Simulation summary

We ran r2SCAN+rVV10 on bis(cyclopentadienyl)cobalt adsorbed on a full inhibitor layer of bis(dimethylamino)dimethylsilane (bound by SiMe2(NMe2)2 → SiC6H17N2* + ½ H2; 1.9 per nm²), less one molecule per cell, on clean Ru(0001) surface (A = 1.57 nm² per cell) (remark: not checked against measurements) and found that its molecular E_ads, negative for exothermic adsorption is -1.44 eV.
When the reaction Mo(CO)6 → Mo(CO)5* + CO* at a full inhibitor layer of trimethoxy(propyl)silane (bound by Si(nPr)(OMe)3 → SiC5H13O2* + CH3O*; 1.7 per nm²) on clean TiN(100) (A = 1.78 nm² per cell) is calculated with rev-vdW-DF2//r2SCAN+rVV10 (remark: not checked against measurements; an unconfirmed saddle), the transition-state level, with the zero of energy at the separated reactants is 0.46 eV, the ΔE‡ (from the adsorbed state) is 0.87 eV and the ETS(inhibited) − ETS(uninhibited), each at its best site is 1.03 eV.
We ran transition-state theory on rev-vdW-DF2//r2SCAN+rVV10 on the reaction [C5H7O2]* + Ru(cymene)(chd) → [C5H7O2]Ru(cymene)* + chd (Ru(cymene)(chd) = (1,3-cyclohexadiene)(p-cymene)ruthenium) at a full inhibitor layer of acetylacetone (enol) (bound by Hacac + NH2* → C5H7O2* + NH3; 3.4 per nm²), less one molecule per cell, on amorphous Si3N4 with 4.3 NH2 and 4.3 NH per nm² (1.16 nm² cell, gas at 10 Pa) (remark: not checked against measurements; a spectator ligand has slipped on or left its metal; crowded by its periodic images; from a constrained structure, not a true saddle; its edge-sharing tetrahedra may be unusually reactive; one patch of a glass that a learned potential made; the products lie above the transition state; the slab has a lower form; with estimated vibrations) and found that its log10(r_net / s⁻¹) per site at 150 °C, competing reactions neglected is -23.4, its log10(r_net / s⁻¹) per site at 250 °C, competing reactions neglected is -19.0 and its log10(r_net / s⁻¹) per site at 350 °C, competing reactions neglected is -16.1.
When (1-ethyl-1,4-cyclohexadiene)(ethylbenzene)ruthenium adsorbed on a full inhibitor layer of trimethoxy(propyl)silane (bound by Si(nPr)(OMe)3 + H* → SiC5H13O2* + CH4O; 2.8 per nm²) on amorphous SiO2 with 4.1 OH per 100 Å² of surface (A = 1.45 nm² per cell) is calculated with r2SCAN+rVV10 (remark: not checked against measurements; one patch of a glass that a learned potential made; the slab has a lower form), the molecular E_ads, negative for exothermic adsorption is -0.72 eV.